Computed values

Q: What does r2SCAN give for AuIn₄La₅ in P4/mmm?
A: The plasma frequency is 3.31 eV, the rms Fermi velocity is 4.20 ×10⁵ m/s, the resistivity times mean free path is 23.1 ×10⁻¹⁶ Ω m² and the spin polarisation of current is -7 %.

Q: What does r2SCAN give for AlNb in Cmmm?
A: The plasma frequency is 5.48 eV, the rms Fermi velocity is 6.74 ×10⁵ m/s, the resistivity times mean free path is 11.8 ×10⁻¹⁶ Ω m², the lowest plasma frequency is 4.73 eV, the highest plasma frequency is 6.20 eV and the resistivity times mean free path along best axis is 9.99 ×10⁻¹⁶ Ω m².